First-principles data

crystal & symmetry & case & theory & remark & result \\
\hline
Al & Fm$\bar{3}$m & large monolayer island on the (111) surface, unreconstructed, Wulff construction at 0 K from the close-packed A (square microfacet) and B (triangular microfacet) steps and the open step along [11$\bar{2}$] & RPBE on rescaled PBEsol geometries & the same calculation in r2SCAN+rVV10 missed its lab check; not converged with the slab's thickness or the k-mesh & island aspect ratio (maximum width/minimum width) 1.05; relative contribution of A-type edges to the island's boundary length 32 %; island perimeter fraction L_B/L$_{total}$ of B steps 26 %; proportion of the island's total edge length formed by [11$\bar{2}$]-oriented open steps 42 % \\
H-covered diamond(111) & - & reaction H* → H(g) (desorption of a radical) at a surface C atom, 0.88 nm² surface cell & ωB97M-V//r2SCAN+rVV10 & not checked against measurements & desorption energy, ΔE$_{des}$ 4.68 eV \\
tungstenite (WS$_2$) & P6$_3$/mmc & Al$_{i}$ defect, Δμ$_i$ = 0 for all elements, relative to the elemental phases & rev-vdW-DF2 with HSE06 band edges & a lower state may be missing; not checked against measurements & E$_{form}$ (E$_F$ at midgap) 1.84 eV; ground-state defect charge for E$_F$ − E$_V$ = E$_g$/2 1 e \\
Si-terminated C40 NbSi$_2$(10$\bar{1}$1) with a flat, clean surface & - & terminated with the top layer 0.67 Å above the next ((Si)) layer, (1×1) surface cell & r2SCAN + Boltzmann transport & this method missed its lab check on pure metals & 1 - p (0 for a specular surface) 0.553; Δρ·d per surface, thick-film limit, averaged over current directions 22.45 μΩ cm nm; thickness-normalized surface resistivity contribution, Δρ·t per surface, thick film, [1$\bar{2}$10] current direction 16.26 μΩ cm nm; thickness-normalized surface resistivity contribution, Δρ·t per surface, thick film, [10$\bar{1}$$\bar{2}$] current direction 28.81 μΩ cm nm; 1 - p, unrelaxed (0 for a specular surface) 0.507; thickness-normalized surface resistivity contribution, Δρ·t per surface, thick film, hypothetical perfectly diffuse surface 40.60 μΩ cm nm \\
gaseous BBr3⁺ & - & doublet, cation of: boron tribromide & ωB97X-D3(BJ) & - & harmonic frequency 1 of 6 (lowest to highest) 139 1/cm; harmonic frequency 2 of 6 (lowest to highest) 154 1/cm; harmonic frequency 3 of 6 (lowest to highest) 297 1/cm; harmonic frequency 4 of 6 (lowest to highest) 329 1/cm; harmonic frequency 5 of 6 (lowest to highest) 619 1/cm; harmonic frequency 6 of 6 (lowest to highest) 1016 1/cm \\
gaseous C2HF3 & - & name: trifluoroethylene & r2SCAN-D4//ωB97X-D3(BJ) & - & adiabatic ionization energy 9.64 eV \\
low-density amorphous structure of InGaZnO$_4$ at 4.75 grams per cubic centimetre & - & In atom (bonded to 5 O; 3.56 Å from the defect) at an O vacancy holding one H (charge +1; as H on metal; the missing O was bonded to 1 In and 3 Zn; nearest metals Zn at 1.9 Å, In at 1.9 Å, Zn at 2.0 Å, Zn at 3.1 Å and Zn at 3.2 Å) & HSE06 on r2SCAN geometries & such values missed their lab check, which had only other elements; a learned potential made the glass; the sign means little, as η is near 1 & ¹¹⁵In quadrupole coupling C_Q (eQV_zz/h) 258 MHz \\
B-Ta2O5 & C2/c & Pb on Ta's site & r2SCAN with HSE06 band edges & this method missed its lab check & highest stable charge state 1 e; lowest stable charge state -3 e \\
β-Si$_3$N$_4$(0001) surface terminated with 6.0 OH nm⁻² and 6.0 NH nm⁻² & - & reaction O-[C3H9Si]* + MoCl5 → O-MoCl4* + [C3H9Si]Cl at a full inhibitor layer of (dimethylamino)trimethylsilane (bound by SiMe3(NMe2) + H* → SiC3H9* + C2H7N; 2.0 per nm²), 1.50 nm² supercell & optB88-vdW//r2SCAN+rVV10 & not checked against measurements; the slab has a lower form & reaction energy to the adsorbed products, relative to the separated reactants -0.19 eV \\
monoclinic HfO$_2$(001) film on an amorphous SiO$_2$ substrate & - & model's 40 O atoms bonded to four Hf in the monoclinic HfO2 in a stack & PBEsol on HSE06 geometries & atoms' shifts narrowly missed their lab check; one small model of the interface & mean initial-state O 1s binding-energy shift (relative to the mean line inside the monoclinic HfO2) 0.24 eV; lowest initial-state O 1s binding-energy shift (relative to the mean line inside the monoclinic HfO2) -0.07 eV; highest initial-state O 1s binding-energy shift (relative to the mean line inside the monoclinic HfO2) 0.47 eV \\
clean Ru(0001) surface & - & inhibitor layer of CF3C2H4SH (bound by CF3C2H4SH → C3H4SF3* + ½ H2), inhibitor coverage 0.6 nm⁻² (molecules), 1.57 nm² cell & r2SCAN+rVV10 & - & surface coverage θ from the molecules' van der Waals radii 0.15; maximum gap diameter, d$_{max}$ 10.0 angstrom; average adsorbate height above the surface (to the top atom of each molecule) 5.8 angstrom \\
clean Pt(111) surface & - & inhibitor layer of aniline (bound by aniline → aniline*), 1.67 nm² supercell & r2SCAN+rVV10 & this method missed its lab check on layers' densities and losses & saturation uptake per unit area, until sites run out or further molecules gain over 1.0 eV less than the first 1.8 molecules per nm² \\
a-Al$_2$O$_3$ with a surface OH coverage of 7.2 per nm² & - & reaction [C2H3O2]* + Mo(MeCp)(CO)2(NO) → [C2H3O2]Mo(MeCp)(CO)(NO)* + CO (Mo(MeCp)(CO)2(NO) = dicarbonyl(methylcyclopentadienyl)(nitrosyl)molybdenum) at a full inhibitor layer of acetic acid (bound by AcOH + OH* → C2H3O2* + H2O; 5.4 per nm²), less one molecule per cell,, lateral cell area 1.11 nm², under 10 Pa of gas & transition-state theory on HSE06-D3(BJ)//r2SCAN+rVV10 & not checked against measurements; an unconfirmed saddle; one patch of a glass that a learned potential made; the reference layer relaxed to a lower form; the slab has a lower form; with estimated vibrations & log10 of the net rate per site in s⁻¹ at 150 °C, ignoring competing reactions -14.5; log10 of the net rate per site in s⁻¹ at 250 °C, ignoring competing reactions -12.0; log10 of the net rate per site in s⁻¹ at 350 °C, ignoring competing reactions -10.2 \\
the reaction Mo((CH3)3CN)2Cl2(g) → Mo(s) + 2 CH3C(CH2)CH3(g) + N2(g) + 2 HCl(g) & - & - & CCSD(T) with measured sublimation enthalpies & - & heat of reaction at 298 K (ΔH) 1.45 eV \\
an isolated pair of neutral Cd and In atoms & - & lowest electronic state found, relative to the separate atoms & scalar-relativistic r2SCAN & not checked against measurements & E$_{int}$ at R = 2.4 Å 0.257 eV; E$_{int}$ at R = 2.6 Å -0.207 eV; E$_{int}$ at R = 2.8 Å -0.368 eV \\
a shorted capacitor of polar (Pca21) Hf0.5Zr0.5O2 (001) between Mo(110) electrodes & - & 8 cation planes thick, ordered alloy, bcc Mo strained to fit the film, abrupt single-domain model, polarization counted from cubic fluorite, with 1 O removed for each outermost cation at its top interface & PBEsol on r2SCAN+rVV10 geometries & not checked against measurements; such voltages were far off in lab checks, mostly with the wrong sign & built-in potential difference at zero D field (electron SBH, top minus bottom) -0.57 V \\
reactant complex of the gas-phase oxidative addition Ru(tmm)(CO)2 + CH3CH2I → Ru(C2H5)(tmm)I(CO)2 & - & singlet; tmm: trimethylenemethane & ωB97M-V//ωB97X-D3(BJ) & not checked against measurements & enthalpy change from the free reactants at 298 K -102.0 kJ mol⁻¹ \\
a 6-atom Mo cluster on Ti(0001) & - & lowest form found, unreacted with the surface & PBEsol & the same calculation in r2SCAN+rVV10 missed its lab check; rests on an intact structure that is metastable against reacting with the surface; the program warned about an electronic state; the slab's magnetism may be an artefact & energy per metal atom referenced to the bulk phase of the metal 0.84 eV; mean adsorption energy per atom relative to free atoms (positive = exothermic) 6.27 eV; dissociation energy into adsorbed 4-atom and 2-atom clusters 1.15 eV; dissociation energy into adsorbed 3-atom and 3-atom clusters 1.27 eV \\
a-InGaZnO (In:Ga:Zn = 2:1:1) & - & O atom (bonded to 3 Ga; 2.87 Å from the defect) at interstitial H (charge -1; as a hydroxyl; nearest metals Ga at 2.4 Å, Zn at 2.6 Å, Ga at 2.6 Å, Ga at 2.6 Å and In at 2.9 Å) & r2SCAN & not checked against measurements; a learned potential made the glass; the structure isn't a minimum in HSE06; metals trap two of the electrons, and in HSE06 such forms are almost never as stable as charge +1; includes a lasting rearrangement of the glass; without the cell's charged background, about 0.2 eV higher per unit of positive charge; with the core hole its sign may differ & O 1s XPS binding energy shift (initial-state approximation) referenced to the mean of all O sites in the defect-free film -0.10 eV; initial-state O 1s core-level binding energy shift relative to the same atom in the defect-free structure -0.53 eV \\
wurtzite AlN with 25% Mg and 12.5% Ta on the cation sublattice & - & single-domain (0001) epitaxial film, +3% biaxial strain, alloy modeled by one Al$_{30}$Mg$_{12}$Ta$_6$N$_{48}$ SQS & LDA & not checked against measurements; functionals disagree widely & e33 4.10 C m⁻² \\
α-Ge & - & As$_{Ge}$-Si$_{Ge}$, experimental lattice constants, q = +1 & r2SCAN & such values missed their lab check; one k-point can split like atoms by about 0.3 eV & average change in germanium 2p binding energy from its perfect-crystal value for 3 atoms 3.0 Å from the defect center (initial-state approximation) 0.20 eV; average change in germanium 2p binding energy from its perfect-crystal value for 3 atoms 3.1 Å from the defect center (initial-state approximation) 0.61 eV; average change in germanium 2p binding energy from its perfect-crystal value for 7 atoms 4.2 Å from the defect center (initial-state approximation) 0.20 eV; average change in germanium 2p binding energy from its perfect-crystal value for 3 atoms 5.0 Å from the defect center (initial-state approximation) 0.18 eV; average change in germanium 2p binding energy from its perfect-crystal value for 3 atoms 5.1 Å from the defect center (initial-state approximation) 0.25 eV \\
H-terminated 4H-SiC(000$\bar{1}$) & - & neutral P atom on Si's site, 0.98 nm² surface cell & HSE06-D3(BJ)//r2SCAN+rVV10 & r2SCAN+rVV10 missed its lab check; its electronic state is in doubt & total-energy difference E$_{2nd}$ layer − E$_{6th}$ layer 0.16 eV; E$_{seg}$(6→4), negative = favourable 0.01 eV \\
a-HfO$_2$ with a surface OH coverage of 6.7 per nm² & - & reaction O-H* + HfCl4 → O-HfCl3* + HCl, 1.19 nm² supercell & HSE06-D3(BJ)//r2SCAN+rVV10 & not checked against measurements; one patch of a glass that a learned potential made & reaction energy to the adsorbed products, relative to the separated reactants -1.89 eV; ΔE, separated reactants → separated products -1.65 eV; desorption energy E$_{des}$ of the gas-phase product 0.24 eV \\
second transition state in the aqueous cleavage of the Ga-O bond of Ga(OH)2(H2O)-OZn(OH)(H2O)2 (a cluster model of an oxide of In, Ga, Zn or Sn, such as IGZO or ITO) by F⁻ & - & 3 further explicit waters, etchant at 1 mol/L, a path on which the metal first binds the new group; at this point: Ga-O breaks & B3LYP-D4/C-PCM & - & interatomic distance r(Ga-O) for the bond to the departing group 2.906 angstrom; imaginary frequency (absolute value) 94 1/cm \\
gaseous Al(SH)2 & - & name: bis(sulfanyl)aluminium & binary-encounter-Bethe (BEB) theory on Hartree-Fock orbitals with an ωB97M-V threshold & not checked against measurements & electron collisional ionisation rate coefficient in a Maxwellian plasma with kT_e = 2 eV 6.8e-16 m³/s; electron collisional ionisation rate coefficient in a Maxwellian plasma with kT_e = 3 eV 4.4e-15 m³/s; electron collisional ionisation rate coefficient in a Maxwellian plasma with kT_e = 5 eV 2.3e-14 m³/s; electron collisional ionisation rate coefficient in a Maxwellian plasma with kT_e = 10 eV 1e-13 m³/s \\
polar orthorhombic (Pca21) Hf$_{0.5}$Zr$_{0.5}$O$_2$ with La on 6.25% of the cation sites and F on 3.12% of the anion sites & - & no applied stress, random alloy modelled by one Hf$_{15}$Zr$_{15}$La$_2$O$_{62}$F$_2$ SQS, single-domain, axis convention: 1 the longest axis, 3 parallel to P on the fluorite-referenced branch & HSE06 & not checked against measurements & elastic constant C$_{44}$ 87 GPa; elastic constant C$_{55}$ 73 GPa; elastic constant C$_{66}$ 112 GPa \\
the aqueous equilibrium [InCl3(H2O)3] + Cl⁻ ⇌ [InCl4(H2O)2]⁻ + H2O & - & - & r2SCAN-D4/SMD//B3LYP-D4 with no outer waters & the same calculation in ωB97M-V/SMD missed its lab check; the method's mean absolute error on like measurements is 8.8 log units & log K for binding at 25 °C 8.3 \\
gaseous Pt(C2H4)(CO)2 & - & name: dicarbonyl(ethylene)platinum & binary-encounter-Bethe (BEB) theory on Hartree-Fock orbitals with an ωB97M-V threshold & not checked against measurements; Hartree-Fock's electronic state may differ from DFT's & total electron impact ionisation cross-section at 70 eV 15.7 Å²; total electron impact ionisation cross-section at 100 eV 15.7 Å²; total electron impact ionisation cross-section at 200 eV 13.0 Å²; total electron impact ionisation cross-section at 500 eV 7.95 Å²; total electron impact ionisation cross-section at 1000 eV 4.89 Å² \\
perovskite SrHfO$_3$ with 1 Mg substituting for Hf and 1 O vacancy per 8 formula units & - & most stable configuration found, fully relaxed, P1 symmetry, pseudocubic a ≤ b ≤ c, clamped single-domain values at 0 K & LDA & the same calculation in r2SCAN+rVV10 missed its lab check & lowest principal value of the static dielectric constant κ 21.0; second-largest eigenvalue of the total (electronic + ionic) dielectric tensor 24.6; largest eigenvalue of the static dielectric tensor 27.8 \\
Co⁺ production in the gas phase through e⁻ + CoI → Co⁺ + I + 2e⁻ & - & - & r2SCAN-D4//ωB97X-D3(BJ) & not checked against measurements; includes a large, rough spin-orbit shift & thermochemical threshold E$_{th}$(0 K) 10.78 eV \\
clean W(110) surface versus an a-SiO$_2$ surface with 4.1 OH groups per nm² & - & initial uptake of bis(cyclopentadienyl)dimethylhafnium after the inhibitor butanal (100 Pa; a layer with a one-molecule gap in each cell wherever it stays), p$_{precursor}$ = 10 Pa & transition-state theory on rev-vdW-DF2//r2SCAN+rVV10 (no better than guessing on published processes) & this method missed its lab check on sticking probabilities; first steps on ideal surfaces, not a film's selectivity; one patch of a glass that a learned potential made; the slab has a lower form; this approach missed its lab check on selectivity; uptake on W(110) is rough & orders of magnitude by which uptake on W(110) is faster than on SiO$_2$ at 150 °C -3.9; orders of magnitude by which uptake on W(110) is faster than on SiO$_2$ at 250 °C -4.3 \\
gas-phase reaction SiPh(NMe2)3 → Si(NMe2)3 + Ph & - & - & CCSD(T)//PBE0-D3(BJ) & not checked against measurements & bond dissociation energy at 298 K (as an enthalpy) 434.2 kJ mol⁻¹ \\